Formula & Space group & Method & n$_{o}$(589 nm) & c-axis refractive index at 589 nm \\
\hline
AcHTe & P$\bar{6}$m2 & r²SCAN+rVV10 shifted to the HSE06 gap & 2.87 & 2.96 \\